DFT results

Ga6N4PAs (P3m1, no. 156), V_N (q = 0) center (site 2 of 4), 36-atom cell, μi = μi(pure element) by DFT-r2SCAN -> ΔEf 3.71 eV